Computed values

[r2SCAN] ReMoO6 (space group P4/mmm), +1% uniaxial strain along [100]: density of states N(E) averaged over approximately EF ± 0.2 eV = 0.158 states/eV per atom, strain energy Es = 2.534 meV/atom, uniaxial stress (+ tensile, − compressive) = 5.963 GPa
[PET-MAD-S 1.6 (machine-learned potential)] Al2PAs (space group Ima2): G_VRH = 43.39 GPa, VRH-averaged elastic modulus E = 108.6 GPa, highest Γ-point phonon frequency of the simulation cell = 409.7 cm-1, energy relative to the R3m ordering = -0.857 meV/atom
[PBE] Mn-Co-Ni compound MnCo₄Ni₃ (space group P4̄m2), -2% [001] uniaxial strain: magnetic moment = 1.48 μB per atom
[PET-OMAD-S (machine-learned potential)] zirconium tungsten molybdenum nitride (ZrW₂MoN₄) (space group P3m1), +3% [112̄0] uniaxial strain, lateral dimensions fixed: strain energy Es = 14.12 meV/atom, uniaxial stress (+ tensile, − compressive) = 13.92 GPa